DFT results

zinc-blende ZnSe, point defect Ir_{Zn} by DD-RSH-CAM → emission width at 300 K (electron capture at charge +1) 0.32 eV
Al₂MgO₄ spinel, point defect K_{Mg} by HSE06 hybrid DFT (remark: not checked against measurements) → emission width at 300 K (electron capture at charge 0) 0.82 eV
cubic ordered ZnSe₀.₂₅S₀.₇₅ [No. 215], point defect Sn_{Zn}, an ordered alloy by DD-RSH-CAM (remark: a charge may not be stable) → emission width at 300 K (hole capture at charge +1) 0.50 eV